We ran LDA on a neutral chromium-site vacancy in a sheet of Cr1 Ge1 Te3 (relative to the pure elements, supercell of 30 atoms) (remark: doubtful: it includes the strain energy of another functional's geometry) and found that its defect formation energy is 1.57 eV.
When a neutral platinum-site vacancy (next to 8 Pt and 4 Rh) in Pt5 Rh3 [I4/mmm] (32-atom supercell, Pt-rich conditions) is calculated with MACE-MPA-0 (machine-learned potential), the defect formation energy is 1.04 eV.
When a neutral zinc-site vacancy (site 1 of 2) in Hg2 Te3 Zn1 [P1] (relative to the pure elements, supercell of 24 atoms) is calculated with r2SCAN+SOC (remark: doubtful: it includes the strain energy of another functional's geometry), the defect formation energy is 1.89 eV.
When a neutral Al vacancy (site 1 of 3) in Ag2Al5 [R-3m] (28-atom cell, Al-rich) is calculated with MACE-MPA-0 (machine-learned potential), the defect formation energy is 0.71 eV.